First-principles data

Y3Au4Si2 (C2/m) was studied in DFT-r2SCAN, where its calculated band gap equals 0.0 eV.

Within DFT-r2SCAN, orthorhombic Ti3Mn2Si3 (Cmcm, orthorhombic) is found to have a V/N of 14 A^3/atom.

rhombohedral Co4ZnGe2 (R-3m, rhombohedral) was studied in DFT-r2SCAN, where its magnetic moment equals 0.0 μB per atom.

Within DFT-r2SCAN, rhombohedral Zr4C2Te (R-3m, rhombohedral) is found to have a mean Bader charge on zirconium atoms of 1.40 e, a mean Bader charge on carbon atoms of -2.24 e and a mean Bader charge on tellurium atoms of -1.10 e.